Computed values

clean wurtzite ZnO(10-10), reacted acetic acid (split into C2H3O2 (on Zn) and H (on O)), coverage 0.75 per nm² by r2SCAN on r2SCAN+rVV10 geometries (remark: other products may be lower) → adsorbate-induced vacuum level shift relative to the adsorbate-free surface -0.35 eV
α-cristobalite SiO2(101) with 4.9 single silanols per nm², band of the O-H stretch of hydrogen-bonded OH bonded to Si and Ta (one mode per cell) at the reacting site before the step Ta-O-H* + HfCl4 → Ta-O-HfCl3* + HCl (earlier: TaCl5 binds at O-H and loses Cl as HCl, then H2O replaces the grafted group's Cl with OH, releasing HCl (four times)), 1.6 nm² cell by rev-vdW-DF2 → bond length averaged over the stretching bonds 0.981 Å
baddeleyite (ZrO2), Al replacing Zr complexed with Ge replacing Zr, charge 0, spin 1/2, about C1 symmetry by PBEsol on HSE06 geometries (remark: a lower, rearranged state exists) → sum of Al atomic spin populations -0.01 electrons, sum of Ge atomic spin populations 0.00 electrons, sum of O atomic spin populations 1.02 electrons, sum of Zr atomic spin populations -0.01 electrons
GaN, B replacing Ga, charge +1, C3v symmetry, local vibrational mode: the 5th highest of 6, in a phonon gap by r²SCAN → proportion of the vibrational mode's kinetic energy localised on the boron of the defect 0.30, KE(N)/KE(mode) for N at 1.53 Å from defect B (higher ratio of 2 such atoms) 0.17, squared amplitude of the normalised mass-weighted eigenvector on one N atom at a distance of 1.54 Å from the defect B 0.17, fraction of the mode's kinetic energy on an N atom 1.53 Å from the defect's B (smaller fraction of 2 such atoms) 0.16, angle of the mode eigenvector to the crystallographic c axis at the defect's boron atom 3 degrees